At the rev-vdW-DF2 level, WSeTe (space group P-6m2) ((0001) biaxial strain, ε = +1%) shows a volume of 23.3 Å³ per atom.

At the DFT-PBE level, Al2PBr (space group P4/mmm) shows a formation energy of 0.16 eV per atom.

According to HSE06@PBE, ZnTe (zinc telluride) (space group F-43m) (ε_biax = +2.25% in the (001) plane, all other strains zero) has a computed smallest direct gap of 1.898 eV. Measurements on unstrained ZnTe (cubic, F-43m) find a band gap of 2.26 eV (300 K).

According to HSE06@PBE, GeBr4 (space group P-43m) has a computed band gap of 3.49 eV.

At the DFT-PBE level, ordered Ge0.5Sn0.5O2 (space group Cmmm) shows a bulk modulus of 170 GPa.

According to DFT-PBE, InNi2BiSb2 (space group R3m) has a volume of 22.4 Å³ per atom.

At the rigid-ion Morse (force field) level, MgZn2O3 (space group I-4m2) ((100) biaxial strain, ε = +1%) shows an energy relative to the unstrained cell of 1.570 meV/atom and a mean in-plane stress, positive in tension of 2.146 GPa.

At the GFN1-xTB (tight binding) level, a 2D sheet of WSSe (uniaxial strain ε_xx = +2%, x ∥ shortest lattice vector) shows a mean electron effective mass of 0.41 electron masses.

According to DFT-PBE, InAlPAs (space group R3m) (+6.75% shear strain between [1-100] and [0001]) has a mean distance to the nearest neighbour of 2.493 Å, a shortest distance from P to its first shell of neighbours of 2.462 Å and a longest distance from P to its first shell of neighbours of 2.582 Å.

At the DFT-PBE level, Mg3FeB8 (space group Cmmm) ((001) biaxial strain, ε = +0.5%) shows a lattice constant a of 6.781 Å, a lattice constant b of 10.55 Å, a lattice constant c of 3.025 Å, a density of 3.302 g/cm³, a mean distance to the nearest neighbour of 1.960 Å and a shortest distance from B to its first shell of neighbours of 1.712 Å.

According to DFT-PBEsol, ScGaO3 (space group Cm) has a mean distance from the Ga site to its first shell of neighbours of 1.975 Å.

At the DFT (LDA) level, ScGaAl2O6 (space group R3) ((10-10) biaxial strain, ε = +1.2%) (remark: doubtful) shows a hole mass (harmonic mean over directions) of 1.814 m_e.

At the PET-MAD-S 1.6 (machine-learned potential) level, Ag2CuIn (space group P3m1) shows an elastic constant C44 of 36.45 GPa, a Poisson's ratio (Hill average) of 0.354, a longitudinal speed of sound in a polycrystal of 3.462 km/s, a transverse speed of sound in a polycrystal of 1.647 km/s and an elastic Debye temperature of 212.6 K.

According to DFT-PBE, Zr2CN (space group P4/mmm) (+1.2% biaxial strain in the (001) plane) has a strain normal to the (001) plane of -0.516 %.

According to DFT (LDA), ScAg3C (space group Pm-3m) has a volume of 15.4 Å³ per atom.

According to DFT-PBE, MgO (magnesium oxide) (space group P4_2/mnm) (keeping the ZnO lattice) has a computed band gap of 3.69 eV. When unstrained MgO (Fm-3m) is measured, the band gap is 7.7 eV (approximate).